Simulation summary

According to HSE06 hybrid DFT, W at the Hf position (W(Hf)) in o-hafnia (Pca21) (charge -1, spin 3/2, about C1 symmetry, nucleus: O with 2 Hf at 2.09 to 2.11 Å and 1 W at 2.13 Å, 2.13 Å from the atom with the most spin) (remark: the electron may be partly the host's own) has an oxygen-17 hyperfine interaction tensor eigenvalue closest to zero of -0.87 MHz, an oxygen-17 hyperfine interaction tensor eigenvalue with the middle absolute value of 1.35 MHz, a ¹⁷O HFC principal value A_ii (greatest in magnitude) of 4.94 MHz and a core-polarization contribution to the ¹⁷O isotropic hyperfine coupling constant of 1.12 MHz.
According to DFT (PBEsol), the band of the antisymmetric C-H stretch of CH3 bonded to N (the lower in wavenumber of 2 such; 2 modes per cell) at the reacting site before the step (O)2Hf(NEtMe)2* + H2O → (O)2Hf(NEtMe)(OH)* + HNEtMe (earlier: Hf(NEtMe)4 binds at O-H and loses NEtMe as HNEtMe, then the grafted group loses NEtMe as HNEtMe to another O-H) on amorphous SiO2 surface model (OH coverage = 4.1 nm⁻²) (cell covering 1.5 square nanometres) (remark: such values missed their lab check in r2SCAN+rVV10; one small patch, and a learned potential made the glass) has an intensity-weighted centroid of the harmonic frequencies of 2916 cm⁻¹.